DFT results

PbSb2O6-type SrSb2O6 [P-31m] by DFT-r2SCAN → largest ω_LO among the polar modes 693 cm-1
SrCa(CO3)2 [Pmc21] by DFT-r2SCAN → largest ω_LO among the polar modes 1610 cm-1
triclinic CoV₅O₁₂ [P1] by r2SCAN+U and HSE06 → largest ω_LO among the polar modes 963 cm-1
orthorhombic YBO₃ [Cmcm] by DFT-r2SCAN → largest ω_LO among the polar modes 1201 cm-1
monoclinic CaNb₂F₁₂ [C2] by r2SCAN and r2SCAN+rVV10 → largest ω_LO among the polar modes 755 cm-1
HgAl2S4 [I-4] by DFT-r2SCAN → largest ω_LO among the polar modes 494 cm-1
monoclinic Cu₃GaAl₂Se₆ [C2] by DFT-r2SCAN → largest ω_LO among the polar modes 381 cm-1
rhombohedral ScAsO₃ [R3m] by DFT-r2SCAN → largest ω_LO among the polar modes 765 cm-1
orthorhombic BaTm₂NiO₅ [Pnma] by r2SCAN+U and HSE06 → largest ω_LO among the polar modes 621 cm-1
rhombohedral Ag₃Sc₃TiSe₈ [R3̄m] by DFT-r2SCAN → largest ω_LO among the polar modes 288 cm-1
monoclinic C₄H₁₂AgNS₅ [Cc] by r2SCAN and r2SCAN+rVV10 → largest ω_LO among the polar modes 3151 cm-1
Sr2WMoO6 [P21/c] by r2SCAN+U and HSE06 → largest ω_LO among the polar modes 739 cm-1
monoclinic Cs₃PuO₄(OH)₂·3H₂O [C2/c] by r2SCAN and HSE06 → largest ω_LO among the polar modes 3716 cm-1
rhombohedral Sr₃TbRhO₆ [R3̄c] by DFT-r2SCAN → largest ω_LO among the polar modes 595 cm-1
orthorhombic Cs₂ZnI₄ [Pnma] by r2SCAN and r2SCAN+rVV10 → largest ω_LO among the polar modes 194 cm-1
tetragonal K₂CaZr(C₂O₄)₄·8H₂O [I4̄] by r2SCAN and r2SCAN+rVV10 → largest ω_LO among the polar modes 3665 cm-1
monoclinic LiCeP₄O₁₂ [C2/c] by r2SCAN+U and HSE06 → largest ω_LO among the polar modes 1332 cm-1
monoclinic EuCl₃ [P2₁/m] by PBEsol+U → largest ω_LO among the polar modes 262 cm-1
BaAgAuSiTe4 [C2] by r2SCAN and r2SCAN+rVV10 → largest ω_LO among the polar modes 364 cm-1
trigonal BaBiNbO₆ [P3̄1c] by DFT-r2SCAN → largest ω_LO among the polar modes 635 cm-1
Na2Ni(SO4)2·4H2O [P21/c] by r2SCAN+U and HSE06 → largest ω_LO among the polar modes 3552 cm-1
monoclinic In₂GaF₅ [C2/c] by r2SCAN and r2SCAN+rVV10 → largest ω_LO among the polar modes 594 cm-1
CaMo2O4 [Pnma] by r2SCAN+U and HSE06 → largest ω_LO among the polar modes 712 cm-1
hexagonal BaCa₂Y₆O₁₂ [P6̄] by DFT-r2SCAN → largest ω_LO among the polar modes 633 cm-1